Simulation summary

r2SCAN predicts that trigonal ordered Mg0.8Cd0.2S in P3m1 has an elastic modulus c11 of 88.4 GPa, an elastic modulus c12 of 49.8 GPa, an elastic modulus c13 of 42.8 GPa, an elastic modulus c33 of 89.5 GPa, an elastic modulus c44 of 18.5 GPa and an elastic modulus c14 of -0.1 GPa.

r2SCAN predicts that tetragonal MgIn5Ga in P4/mmm has an elastic modulus c11 of 54.7 GPa, an elastic modulus c12 of 35.4 GPa, an elastic modulus c13 of 38.0 GPa, an elastic modulus c33 of 59.9 GPa, an elastic modulus c44 of 3.4 GPa and an elastic modulus c66 of 13.5 GPa.

r2SCAN predicts that tetragonal Ca2MnIr3Ga4 in P-4m2 has an elastic modulus c11 of 131 GPa, an elastic modulus c12 of 85.8 GPa, an elastic modulus c13 of 107 GPa, an elastic modulus c33 of 172 GPa, an elastic modulus c44 of 37.0 GPa and an elastic modulus c66 of 43.5 GPa.

r2SCAN gives monoclinic LaY3Ru in Cm an elastic modulus c46 of 0.4 GPa.

r2SCAN gives monoclinic Ca3Fe2Ge4 in C2/m an elastic modulus c44 of 38.7 GPa, an elastic modulus c55 of 38.3 GPa, an elastic modulus c66 of 52.4 GPa, an elastic modulus c15 of 13.5 GPa, an elastic modulus c25 of -4.0 GPa and an elastic modulus c35 of -7.3 GPa.

r2SCAN gives orthorhombic Sc3Ir4Si4 in Immm an elastic modulus c11 of 273 GPa, an elastic modulus c12 of 137 GPa, an elastic modulus c13 of 132 GPa, an elastic modulus c22 of 368 GPa, an elastic modulus c23 of 109 GPa and an elastic modulus c33 of 373 GPa.

r2SCAN predicts that orthorhombic Sr3Ag2Au9 in Immm has an elastic modulus c11 of 125 GPa, an elastic modulus c12 of 82.2 GPa, an elastic modulus c13 of 57.4 GPa, an elastic modulus c22 of 105 GPa, an elastic modulus c23 of 67.9 GPa and an elastic modulus c33 of 93.1 GPa.

r2SCAN gives tetragonal HfIrPdZn in I-4m2 an elastic modulus c11 of 250 GPa, an elastic modulus c12 of 160 GPa, an elastic modulus c13 of 172 GPa, an elastic modulus c33 of 274 GPa, an elastic modulus c44 of 97.2 GPa and an elastic modulus c66 of 117 GPa.